{"formula": "hydroxylated wurtzite ZnO(0001), with 5.6 bridging OH per nm²", "case": "surface Zn atom (bonded to 4 O, and to O of the adsorbate; 1.2 Å below the adsorbate-free surface's top heavy atom) beside reacted H2O2 (split into HO2 (on Zn) and H (on O)), coverage 0.92 per nm²", "xc": "r²SCAN ΔSCF on r²SCAN+rVV10 geometries", "remark": "the slab has an unscreened polarization field; the slab's own field lowers the top's lines by roughly 0.2 eV against the substrate's; its calibration, in a metal, may not carry over; other products may be lower", "core-level Zn 2p3/2 binding energy (from the vacuum level of the adsorbate-free surface, calibrated to one measured line) [eV]": 1024.14}